Simulation summary

Q: What does the RPA on a reaction (on r2SCAN's orbitals, with some energies from r2SCAN) give for Cu₆FeO₈ (Fm-3m) (remark: from its rivals)?
A: The V_avg (RPA, vs. Li, lower cutoff 0.05 V) is 1.94 V.

Task: estimate the the RPA on a reaction (on r2SCAN's orbitals, with some energies from r2SCAN) result for Cu₄FeS₄ (I-42m) (remark: from its rivals).
Answer: V_avg (RPA, vs. Li, lower cutoff 0.05 V) 1.56 V